DFT results

Q: What does r2SCAN give for O9 Pb3 Ti2 Zr1 (Pm)?
A: The theoretical bandgap energy is 2.44 eV.

Q: What does HSE06 give for Ba1 Cu1 Fe1 Lu1 O5 (P4mm) (-0.75% [110] uniaxial strain) (remark: not the ground state)?
A: The theoretical bandgap energy is 0.00 eV.

Q: What does HSE06 give for Cd1 Se2 Sn2 Te1 (I4/mmm)?
A: The theoretical bandgap energy is 0.00 eV.

Task: estimate the HSE06 result for MgCuAs (I41md).
Answer: theoretical bandgap energy 0.00 eV

Q: What does HSE06 give for O5 Sc2 Sr2 (P4/mmm) (using the Sr₂Lu₂O₅ cell parameters)?
A: The theoretical bandgap energy is 3.39 eV.

Task: estimate the HSE06 result for Cd3 Mg3 S4 Se2 (C2/m).
Answer: theoretical bandgap energy 1.81 eV

Task: estimate the PBEsol result for Ba1 O8 Ti1 V2 (P3̄m1).
Answer: theoretical bandgap energy 2.27 eV

Task: estimate the N12 result for Hf1 S3 (P2₁/m) (+0.5% [010] uniaxial strain).
Answer: theoretical bandgap energy 1.18 eV
Experiment gives unstrained Hf1 S3 (ZrSe3 type, P21/m) an optical gap of 1.95 eV (diffuse reflectance spectroscopy).

Task: estimate the DD-PBE0 result for C₁₆H₈N₂ (P1̄).
Answer: theoretical bandgap energy 3.17 eV

Task: estimate the HSE06 result for O2 Sr1 (Pnma) (P = 10 GPa).
Answer: theoretical bandgap energy 5.95 eV

Task: estimate the HSE06 result for K1 Rh1 Se2 (R3̄m) (+1% [0001] uniaxial strain).
Answer: theoretical bandgap energy 1.84 eV

Q: What does HSE03 give for Ca6 In2 O1 (Fm3̄m) (under biaxial strain of +2% in the (110) plane, other dimensions fixed)?
A: The theoretical bandgap energy is 0.00 eV.